PdIrTe3 (Cmc21) by PBEsol+DMFT => largest lasting moment of a d shell in the paramagnet 0.047 μB, largest instantaneous moment of a d shell 0.707 μB, mass enhancement of the quasiparticles 1.023
GeCu2O4 (C2/c) by r2SCAN => lattice constant a 7.879 Å, lattice constant b 7.879 Å, lattice constant c 6.276 Å
VNi6Ge6 (P6/mmm), (10-11) surface, 7.5 Å film by r2SCAN => work function 4.82 eV
InBSb2(11-20) surface (P3m1), slab thickness = 6.1 Å by PBEsol => density of states within about 0.2 eV of the Fermi level 0.195 states/eV per atom